First-principles data

CuAl3P2Se2 (Pmc21) by HSE06 hybrid DFT -> computed energy band gap 2.1 eV